rev-vdW-DF2 gives the reaction CH3N(CH2)CH3* → CH3N(CH2)CH2* + H* on Ni(111) (remark: this method missed its lab check) an activation barrier from the adsorbed reactant of 0.81 eV.
r²SCAN+rVV10//rev-vdW-DF2 predicts that OH* dissociation to H* and O* on the N/Ti-terminated TiN(100) surface (remark: the same calculation in rev-vdW-DF2 missed its lab check) has an activation barrier from the adsorbed reactant of 1.13 eV.
RPBE//rev-vdW-DF2 gives the bond scission of adsorbed C2H4 that gives CH2CH* and H* on platinum (111) an activation barrier from the adsorbed reactant of 0.86 eV and an energy of the transition state relative to the gas-phase reactant of 0.15 eV.
rev-vdW-DF2 gives loss of one Br atom from adsorbed SiBr3N(CH3)2 to the surface, forming SiBr2N(CH3)2* and Br*, on Si-terminated MoSi2(112) in the tetragonal phase (remark: this method missed its lab check) an activation barrier from the adsorbed reactant of 0.58 eV and an energy of the transition state relative to the gas-phase reactant of -0.44 eV.
optB88-vdW//rev-vdW-DF2 gives SiH3CH2CHCH2(ads) → CH2CHCH2(ads) + SiH3(ads) on RhSi(011) with Si termination, MnP structure type, axes b < a < c (remark: the same calculation in rev-vdW-DF2 missed its lab check; it probably has a faster way to split) an activation barrier from the adsorbed reactant of 1.71 eV and an energy of the transition state relative to the gas-phase reactant of 0.60 eV.
RPBE//rev-vdW-DF2 gives CH3CCHCCH2* dissociation to CH2CCHCCH2* + H* on the Al3Sc(111) surface exposing both Al and Sc an activation barrier from the adsorbed reactant of 0.92 eV.
RPBE//rev-vdW-DF2 predicts that the decomposition of *CCHC to *CHC and *C on O-modified Ru(0001) (O adatom coverage 3.9 nm⁻²) (slab cell with a surface area of 1.02 nm²) (remark: the barrier may be too high, as the path starts above the reactants' lowest state) has an activation barrier from the adsorbed reactant of 1.34 eV, a reverse activation barrier from the separately adsorbed products of 0.83 eV and an energy of the transition state less that on the clean surface, both relative to the gas of 1.00 eV.
RPBE//rev-vdW-DF2 gives the bond scission of adsorbed BNB that gives BN* and B* on iridium (111) an activation barrier from the adsorbed reactant of 1.65 eV.
optB88-vdW//rev-vdW-DF2 gives the decomposition of adsorbed Ni(cyclo[CCHCHCHCH])(CH2CHCH2) to adsorbed Ni(CH2CHCH2) and adsorbed cyclo[CCHCHCHCH] on the Al/Ni termination of NiAl(110) (remark: the same calculation in rev-vdW-DF2 missed its lab check) an activation barrier from the adsorbed reactant of 0.62 eV.
RPBE//rev-vdW-DF2 gives the reaction Ni(CH2CHCH2)(Cp)* → Ni(Cp)* + CH2CHCH2* on Si-terminated NiSi2(111) (remark: DFT didn't follow the whole path) an activation barrier from the adsorbed reactant of 0.27 eV and an energy of the transition state relative to the gas-phase reactant of -0.18 eV.
rev-vdW-DF2 gives the reaction TiH(N(CH3)2)2Cl* → Ti(N(CH3)2)2Cl* + H* on Al-terminated Al3Ti(110) (remark: this method missed its lab check) an activation barrier from the adsorbed reactant of 0.79 eV.
rev-vdW-DF2 gives the reaction tmeda* → CH3N(CH2)CH2CH2N(CH3)CH3* + H* on Co/Si-terminated CoSi(100) (tmeda: tetramethylethylenediamine) (remark: this method missed its lab check) an activation barrier from the adsorbed reactant of 0.78 eV and an energy of the transition state relative to the gas-phase reactant of -1.24 eV.
rev-vdW-DF2 predicts that the reaction HI* → H* + I* on Al/Ir-terminated IrAl(110) (remark: this method missed its lab check; the saddle is mainly another motion than the bond's breaking) has an activation barrier from the adsorbed reactant of 0.01 eV and an energy of the transition state relative to the gas-phase reactant of -0.61 eV.
optB88-vdW//rev-vdW-DF2 predicts that the reaction SiClCH3* → CH3* + SiCl* on Si-terminated NbSi2(10-12) (remark: the same calculation in rev-vdW-DF2 missed its lab check; the surface itself rearranges) has an activation barrier from the adsorbed reactant of 0.92 eV.
RPBE//rev-vdW-DF2 predicts that the bond scission of adsorbed WOF3 that gives WF3* and O* on tungsten (110) (remark: the barrier may be too low, as DFT didn't follow the whole path) has an activation barrier from the adsorbed reactant of 0.72 eV.
optB88-vdW//rev-vdW-DF2 gives the reaction Ta((CH3)3CN)(N(CH3)2)2* → Ta(N(CH3)2)2* + (CH3)3CN* on Al-terminated Al3Ta(110) (remark: the same calculation in rev-vdW-DF2 missed its lab check; the saddle has no imaginary mode on a rigid slab) an activation barrier from the adsorbed reactant of 1.22 eV.
optB88-vdW//rev-vdW-DF2 gives scission of SiH3Cl* into SiH2Cl* and H* on the (011) face of IrSi terminated by Si (axes b < a < c) (remark: the same calculation in rev-vdW-DF2 missed its lab check) an activation barrier from the adsorbed reactant of 0.05 eV and an energy of the transition state relative to the gas-phase reactant of -0.38 eV.
r²SCAN+rVV10//rev-vdW-DF2 gives the Rh(C2H4)* → Rh* + C2H4* step on aluminum/rhodium-terminated RhAl(110) (remark: the same calculation in rev-vdW-DF2 missed its lab check) an activation barrier from the adsorbed reactant of 0.64 eV.
rev-vdW-DF2 gives the loss of one H atom from adsorbed N2H4 to the Mo(110) surface, leaving NH2NH* and H*, at an oxygen precoverage of 8.0 atoms per nm² (slab cell with a surface area of 1.12 nm²) (remark: this method missed its lab check on clean surfaces' barriers; the barrier may be too high, as the path starts above the reactants' lowest state) an activation barrier from the adsorbed reactant of 0.99 eV, a reverse activation barrier from the separately adsorbed products of 1.73 eV and an energy of the transition state less that on the clean surface, both relative to the gas of 0.40 eV.
rev-vdW-DF2 predicts that decomposition of surface-bound SiH3OC(CH3)(CHC(CH3)(O)) to adsorbed acetylacetonate and adsorbed SiH3 on copper (111) (acac: acetylacetonate) (remark: this method missed its lab check; a lower, chelated state may have been missed; it probably has a faster way to split) has an activation barrier from the adsorbed reactant of 0.52 eV.
rev-vdW-DF2 gives SiH3CH3(a) → CH3(a) + SiH3(a) at the Si-terminated Mo3Si(110) surface (remark: this method missed its lab check) an activation barrier from the adsorbed reactant of 0.89 eV and an energy of the transition state relative to the gas-phase reactant of -0.54 eV.
rev-vdW-DF2 gives the reaction cyclo[CH(SiH2)CHCHCHCH]* → cyclo[CH(SiH)CHCHCHCH]* + H* on Si-terminated C49-TiSi2(021) (axes a < c < b) (remark: this method missed its lab check; the saddle has no imaginary mode on a rigid slab; the surface itself rearranges; the barrier may be too low, as DFT didn't follow the whole path) an activation barrier from the adsorbed reactant of 0.39 eV.
RPBE//rev-vdW-DF2 gives loss of one I atom from adsorbed SiCl3I to the surface, forming SiCl3* and I*, on Si-terminated TaSi2(10-12) (remark: the reactant is unbound in this method, so this means little) an activation barrier from the adsorbed reactant of 0.43 eV.
RPBE//rev-vdW-DF2 predicts that loss of one Cl atom from adsorbed SiClF to the surface, forming SiF* and Cl*, on Si-terminated CoSi2(111) has an activation barrier from the adsorbed reactant of 0.90 eV.